Simulation summary

Sr₃Te₄O₁₁ [P-1], electrons in the conduction band / r²SCAN+SOC / Seebeck coefficient at 600 K and a carrier concentration of 1e+18 cm⁻³: -672 μV K⁻¹ / Seebeck coefficient at 600 K and a carrier concentration of 1e+19 cm⁻³: -473 μV K⁻¹ / Seebeck coefficient at 600 K and a carrier concentration of 1e+20 cm⁻³: -275 μV K⁻¹ / Seebeck coefficient at 600 K and a carrier concentration of 1e+21 cm⁻³: -71 μV K⁻¹
Cs₂Hg₃Ge₂S₈ [P-1], 300 K / r²SCAN+rVV10 / median free path ℓ of the phonons that carry heat: 12 nm / median vg of heat-carrying phonons: 1.3 km s⁻¹ / κ-weighted median phonon relaxation time: 9.0 ps